| Compound | Space group | System | Method | Result |
|---|---|---|---|---|
| BaNiTe3 | C2/m | - | r2SCAN | density 6.19 g/cm³; energy above competing phases 58 meV/atom; cohesive energy 3.63 eV/atom; states at Fermi level 0.27 per eV per atom |
| YSm2LiTe5 | C2/m | - | r2SCAN | density 5.69 g/cm³; energy above competing phases 0 meV/atom |
| Sn2MgBaSe6 | P2_12_12_1 | - | r2SCAN+rVV10 | density 5.17 g/cm³; energy above competing phases 24 meV/atom; cohesive energy 3.76 eV/atom |
| NbAgS2 | P6_3/mmc | - | r2SCAN+rVV10 | density 5.83 g/cm³; cohesive energy 4.97 eV/atom; states at Fermi level 0.097 per eV per atom |
| Pd2Pt2In | C2/c | - | r2SCAN | density 14.97 g/cm³; energy above competing phases 50 meV/atom; cohesive energy 4.74 eV/atom; states at Fermi level 0.61 per eV per atom |
| Hf2HgSrO6 | Cmcm | - | r2SCAN | density 9.31 g/cm³; energy above competing phases 32 meV/atom; cohesive energy 6.22 eV/atom |
| NbAuMnS4 | Cm | - | r2SCAN+rVV10 | density 6.26 g/cm³; energy above competing phases 250 meV/atom; cohesive energy 4.40 eV/atom; states at Fermi level 0.17 per eV per atom |
| CaMnO(SeO3) | P1 | - | r2SCAN+U | density 4.07 g/cm³; energy above competing phases 139 meV/atom |
| Cu4CaO3 | Pmma | - | r2SCAN | density 6.04 g/cm³ |
| Ir3Mn | R-3m | - | r2SCAN | density 18.77 g/cm³; energy above competing phases 79 meV/atom; cohesive energy 6.32 eV/atom; states at Fermi level 0.77 per eV per atom |
| Bi3SbTe6 | Pm | - | r2SCAN+rVV10 | density 7.28 g/cm³; energy above competing phases -1 meV/atom; cohesive energy 2.78 eV/atom |
| Fe3GaO6 | Cm | - | r2SCAN+U | density 5.03 g/cm³; energy above competing phases 35 meV/atom |
| CuSi2 | C2/m | - | r2SCAN | density 4.00 g/cm³; energy above competing phases 53 meV/atom; cohesive energy 4.39 eV/atom; states at Fermi level 0.10 per eV per atom |
| Ni3BiO6 | Pc | - | r2SCAN+U+rVV10 | density 7.83 g/cm³; energy above competing phases 49 meV/atom |
| Sn2PdNb2 | Pmna | - | r2SCAN | density 8.92 g/cm³; energy above competing phases 62 meV/atom; cohesive energy 4.96 eV/atom; states at Fermi level 0.62 per eV per atom |
| ZrScSrN3 | Pmmn | - | r2SCAN | density 5.47 g/cm³; energy above competing phases 37 meV/atom; cohesive energy 6.04 eV/atom |
| RuAgLaO4 | P1 | - | r2SCAN+U | density 7.10 g/cm³; energy above competing phases 39 meV/atom; states at Fermi level 0.05 per eV per atom |
| Zn2MoO5 | Pna21 | - | r2SCAN | density 4.70 g/cm³; energy above competing phases 35 meV/atom; cohesive energy 4.71 eV/atom |
| Zn2Cd2CuNi | C2/m | - | r2SCAN+rVV10 | density 9.10 g/cm³; energy above competing phases 35 meV/atom; cohesive energy 2.61 eV/atom; states at Fermi level 0.40 per eV per atom |
| VTe4 | P4/mcc | - | r2SCAN+rVV10 | density 6.32 g/cm³; energy above competing phases 88 meV/atom; cohesive energy 3.20 eV/atom |
| Ni2FeRe | Pmmm | - | r2SCAN | density 12.46 g/cm³; energy above competing phases 158 meV/atom; cohesive energy 5.34 eV/atom; states at Fermi level 0.59 per eV per atom |
| MgHfMn2 | P3 | - | r2SCAN | density 7.47 g/cm³; energy above competing phases 40 meV/atom; cohesive energy 3.74 eV/atom; states at Fermi level 0.52 per eV per atom |
| KInSn4S10 | C2/m | - | r2SCAN+rVV10 | density 3.91 g/cm³; energy above competing phases 8 meV/atom; cohesive energy 3.70 eV/atom |
| Na8CdIn6TiS16 | P2/m | - | HSE06 | density 3.85 g/cm³; energy above competing phases 25 meV/atom |
| Tc4Cu3CaO12 | Im-3 | - | r2SCAN+U | density 6.42 g/cm³; energy above competing phases -16 meV/atom |
| VInO3 | P2/c | - | r2SCAN+U | density 6.05 g/cm³; energy above competing phases 35 meV/atom |
| ordered In0.5Ga2.5N2 | Cm | - | r2SCAN | density 6.35 g/cm³; energy above competing phases 22 meV/atom; cohesive energy 4.08 eV/atom; states at Fermi level 0.07 per eV per atom |
| Ni2CoMn3 | C2/m | - | r2SCAN | density 7.80 g/cm³; energy above competing phases 245 meV/atom; cohesive energy 3.99 eV/atom; states at Fermi level 0.44 per eV per atom |
| Zn2GaO6N | P-1 | - | r2SCAN+rVV10 | density 4.35 g/cm³; energy above competing phases 70 meV/atom; cohesive energy 4.10 eV/atom |
| Ir2CoS5 | P2_1/m | - | r2SCAN+rVV10 | density 7.68 g/cm³; energy above competing phases 49 meV/atom; cohesive energy 4.93 eV/atom; states at Fermi level 0.23 per eV per atom |
| Mo3Ti7Sc2N15 | C2/m | no spin | r2SCAN | density 5.60 g/cm³; cohesive energy 6.31 eV/atom; states at Fermi level 0.178 per eV per atom |
| CSb3 | P321 | - | r2SCAN+rVV10 | density 6.00 g/cm³; energy above competing phases 19 meV/atom; cohesive energy 4.01 eV/atom; states at Fermi level 0.06 per eV per atom |